Computed values

La4In2O [I4/mmm] / r2SCAN+D3(BJ) / formation energy -1.25 eV per atom
AgO3Se [P2_1/m], nanosheet, 1 layer / r2SCAN+D3(BJ) / formation energy -0.40 eV per atom
orthorhombic CuZn$_2$Al [Pmmn, no. 59] / DFT (r2SCAN) / formation energy -0.06 eV per atom
orthorhombic ZrCuSi [Pnma, no. 62] / MACE-MPA-0 (machine-learned potential) / formation energy -0.67 eV per atom
cubic Ti$_4$H$_3$F$_5$ [P-43m, no. 215] / DFT-PBEsol / formation energy -1.64 eV per atom
CaPdPtAu4 [I-4m2] / DFT (LDA) (remark: doubtful: it includes the strain energy of another functional's geometry) / formation energy -0.38 eV per atom
hexagonal Lu$_3$NiGa$_2$Ge$_3$ [P-62m, no. 189] / PET-OMat-S (machine-learned potential) / formation energy -0.57 eV per atom
rhombohedral Ge$_7$Si$_6$C$_3$ [R3m, no. 160] / DFT-PBEsol / formation energy 0.41 eV per atom
orthorhombic ordered Cu$_2$ZnSi$_{0.5}$Ge$_{0.5}$Se$_4$ [Amm2, no. 38] / PET-OMAD-S+D3(BJ) (machine-learned potential) / formation energy -0.30 eV per atom
TiBi2 [Fddd] / PET-MAD-S 1.6 (machine-learned potential) / formation energy -0.18 eV per atom
tetragonal Ta$_5$W$_4$Pd [P4/mmm, no. 123] / hybrid DFT (HSE06) (remark: doubtful: it includes the strain energy of another functional's geometry) / formation energy -0.13 eV per atom
Mn8GaGe3 [Amm2] / hybrid DFT (HSE06) (remark: doubtful: it includes the strain energy of another functional's geometry) / formation energy -0.03 eV per atom
Mn7As3P [Amm2] / PET-OMat-S (machine-learned potential) / formation energy -0.26 eV per atom
triclinic Y$_4$Pt$_4$GaSn$_5$ [P1, no. 1] / PET-MAD-S 1.6 (machine-learned potential) / formation energy -0.92 eV per atom
trigonal Sc$_4$C$_2$F$_3$ [P-3m1, no. 164], freestanding sheet, 1 layer / r2SCAN+D3(BJ) / formation energy -2.33 eV per atom
orthorhombic Au$_3$Ag$_2$BiIn$_2$ [Fmmm, no. 69] / PET-OMat-S (machine-learned potential) / formation energy -0.04 eV per atom